DFT results

At the r2SCAN meta-GGA level, a neutral N interstitial in Y6BiSe5 in C2/m (36-atom cell) shows a density of electronic states g(E) within roughly 0.4 eV on either side of the Fermi level of 0.398 states/eV per atom.
According to PBEsol+D3, Cd substituting for Ag in Ag3AuSe2 in R32 (1 in 12) has a calculated gap between the highest occupied and lowest unoccupied levels of 0.000 eV.
According to DFT (PBEsol), cubic Al$_{2}$Ti$_{6}$C(111) in Fm-3m (d$_{slab}$ = 9.4 Å) has a surface energy γ of 2.06 J/m2.
At the r2SCAN meta-GGA level, monoclinic Sn$_{4}$Au$_{2}$Sr$_{3}$ in C2/m shows a bulk modulus B$_{0}$ of 50 GPa.
According to DFT (PBEsol), orthorhombic ordered Ta$_{0.5}$Nb$_{0.5}$N(100) in Imm2 (d$_{slab}$ = 7.2 Å) has an average nearest-neighbour interatomic distance of 2.097 angstrom, a z$_{max}$ − z$_{min}$ of the slab's atomic positions of 5.757 angstrom and a shortest interatomic contact of 1.978 angstrom.
According to DFT (PBEsol), monoclinic ordered Zr$_{0.4}$Ti$_{0.6}$O in C2/m has a density of electronic states g(E) within roughly 0.4 eV on either side of the Fermi level of 0.435 states/eV per atom and a mixing energy relative to TiO and ZrO in the C2/m structure of 58.54 meV atom⁻¹.
According to r2SCAN meta-GGA, the point defect $\mathrm{Hg_{Zn}}$ (site 2 of 2) in monoclinic Zn$_{2}$Ba$_{2}$PAsO in Cm (substitution level 1/8) has a cell length a of 12.28 angstrom, a unit cell dimension b of 4.094 angstrom, a c-axis lattice parameter of 7.453 angstrom, a mean dopant–nearest-neighbour distance of 2.546 angstrom and a relative change in volume per atom of 1.950 %.
According to MS0, the neutral point defect $\mathrm{V_{N}}$ (next to 3 Al and 1 In) in trigonal ordered In$_{0.5}$Al$_{0.5}$N in P3m1 (36-site supercell) (remark: doubtful) has a net magnetic moment of the simulation cell (spin only) of 0.479 μB and a largest atomic spin magnetic moment of 0.016 μB.
At the PET-OMat-S (machine-learned potential) level, the neutral point defect $\mathrm{V_{Se}}$ (5-fold site) in rhombohedral ScY$_{3}$La$_{3}$Se$_{8}$ in R-3m (30-atom cell, chemical potentials of the pure elements) shows a formation energy E$_{f}$ of 4.32 eV.
According to HSE06 hybrid DFT, the point defect $\mathrm{Rh_{Ir}}$ in cubic IrFe$_{4}$Cr in F-43m (substitution level 1/4) has a density of electronic states g(E) within roughly 0.4 eV on either side of the Fermi level of 0.581 states/eV per atom, a spin polarisation in the vicinity of the Fermi level of -18.31 %, a net magnetic moment of the simulation cell (spin only) of 65.29 μB and a largest atomic spin magnetic moment of 3.617 μB.
At the DFT (PBEsol) level, tetragonal Rh$_{3}$FeSc$_{4}$(100) in I4/mmm (d$_{slab}$ = 8.9 Å) shows a density of electronic states g(E) within roughly 0.2 eV on either side of the Fermi level of 0.823 states/eV per atom, a spin polarisation in the vicinity of the Fermi level of -32.33 % and a largest atomic spin magnetic moment of 2.156 μB.
According to DFT (PBEsol), tetragonal RuMnCaGe$_{2}$(100) in I-4m2 (d$_{slab}$ = 8.0 Å) has a work function φ of 4.07 eV.